Calculated properties

Compound	Symmetry	Case	Theory	Remark	Magnetic moment [μB/atom]	experiment
Rb2Co3O4	C2/c	-	r2SCAN meta-GGA	-	0.00	-
CeLaTe6	-	atomically thin sheet, in-plane εxx = εyy = -0.5%	DFT (PBEsol)	doubtful	0.08	-
hexagonal Co7Sn4	P-6m2	-	DFT (PBEsol)	-	0.45	-
α-iron(III) fluoride	-	biaxially strained by +1.5% in the (0001) plane	PBE+U	-	0.00	-
CdI2-type iron(II) iodide	-	-	LDA (VWN)	-	0.00	-
fcc nickel	-	-	revTPSS	-	0.67	saturation moment per atom 0.6 μB (bulk value)
FeCl2 (ferrous chloride)	-	atomically thin sheet	r²SCAN+rVV10	-	1.33	-
trigonal VMoS3Se	P3m1	-	DFT-LDA	-	0.10	-
AlCoPtNi	Pmmm	+1% uniaxial strain along [001]	DFT (PBE)	-	0.46	-
cubic CrSi2 (chromium disilicide)	Fm-3m	-	r²SCAN+rVV10	-	1.01	-
O3-NaVS2	R-3m	-	DFT-LDA	not the ground state	0.49	-
spinel zinc manganite	-	+2.4% [001] uniaxial strain	PBE+U	not the ground state	1.14	-
Heusler MnCo2Sb	Fm-3m	-	DFT (PBEsol)	-	1.46	-
orthorhombic FePtNi6	Cmcm	biaxially strained by +1.5% in the (010) plane	r2SCAN meta-GGA	-	0.99	-
CsMn2P2	I4/mmm	-	r2SCAN meta-GGA	-	0.82	-
cubic SrVO3	Pm-3m	spins alternating (111) planes	HSE06 hybrid DFT	doubtful	0.00	-